Simulation summary

crystal; space group; system; functional; remark; result
V4Ni2P3; -; film, in (010) orientation,, ~10 Å thick ({10-10} of the parent hexagonal lattice); PBEsol; -; density of states within about 0.2 eV of the Fermi energy 0.902 states/eV per atom
(010) monoclinic FeIr5 surface; Cm; thickness t = 5.4 Å; PBEsol; -; "density of states within about 0.2 eV of the Fermi energy 1.442 states/eV per atom; spin polarization near the Fermi level 2.85 %; largest single-site spin moment (m_max) 2.848 μ_B"
VW3Cr4; P4/mmm; -; r2SCAN+rVV10; -; density of states within about 0.2 eV of the Fermi energy 0.562 states/eV per atom
(10-10) hexagonal Sc3MnAl3Si2 surface; P-62m; thickness t = 11.4 Å; HSE06; not the ground state; "density of states within about 0.2 eV of the Fermi energy 0.331 states/eV per atom; spin polarization near the Fermi level -41.00 %; largest single-site spin moment (m_max) 3.531 μ_B"